DFT results

| crystal | case | method | remark | segregation energy from its most stable site in bulk Ir (negative if bound) (mean per solute atom) [eV] |
|---|---|---|---|---|
| S at the asymmetric 52.2° grain boundary (3 -4 0)/(2 -11 10) (Σ75) in fcc Ir | lowest arrangement found, 3.61 solute atoms per nm² | PBEsol | not checked against measurements; the solute changed the boundary's structure | -2.85 |